orthorhombic Ca<sub>2</sub>CuO<sub>3</sub> (calcium copper oxide) in #71, (100)-plane biaxial strain: -2% by r²SCAN → DOS within ~0.2 eV of E<sub>F</sub> 0.111 states/eV per atom, energy difference ΔE with respect to the unstrained lattice 12.26 meV atom⁻¹, average in-plane stress (tensile positive) -8.203 GPa
Ag₂BeGeTe₃Se in P1, triclinic by GGA-PBEsol (remark: without LO-TO splitting) → highest-frequency Γ mode without LO–TO splitting 474 1/cm